Cl-covered monoclinic HfO2(-111), 9.2 Cl atoms/nm², reaction Hf* + Cl* + C2H6(g) → Hf(C2H5)* + HCl(g) at a top Hf atom (originally bonded to 4 O and 3 Cl), simulation cell with a 1.31 nm² cross-section parallel to the surface; HSE06-D3(BJ)//r²SCAN+rVV10 (remark: not checked against measurements; includes the strain of a crowded layer; may include a rearrangement of the surface); ΔE of ligand uptake: 2.04 eV